When [VF(OH)3(H2O)]- in aqueous media (trigonal bipyramidal, triplet) is calculated with ωB97M-V/SMD//B3LYP-D4 with no outer waters, the Wiberg index W_V–F is 0.41, the lowest Wiberg index between vanadium and a hydroxo ligand is 0.66, the maximum V–OH Wiberg bond index is 0.67 and the V–O(H2O) WBI is 0.22.